amorphous InGaZnO4 (cooled at 3 K/ps), Ga atom (bonded to 4 O; 3.84 Å from the defect) at an O vacancy (charge 0; the missing O was bonded to 1 In, 1 Ga and 2 Zn; nearest metals Zn at 1.7 Å, Ga at 1.8 Å, Zn at 2.3 Å, In at 2.4 Å and Zn at 2.9 Å) by LAK on r²SCAN geometries (remark: such values missed their lab check; a learned potential made the glass) → ⁷¹Ga NMR quadrupolar coupling parameter C_Q -10.6 MHz